formula, space group, method, average volume per atom [A^3/atom]
TmNi₂Ge₂, "I4/mmm, no. 139", r2SCAN meta-GGA, 16
ZrSn₂F₈, "C2/m, no. 12", r2SCAN+rVV10, 13